Computed values

[DFT (r2SCAN)] tetragonal Cu2HfSe4Zn (I-4): average electron effective mass = 0.54 mₑ
[DFT-PBEsol] tetragonal HgNa2Se2 (I4/mmm), -1.6% (001) biaxial strain: static dielectric constant κ = 7.7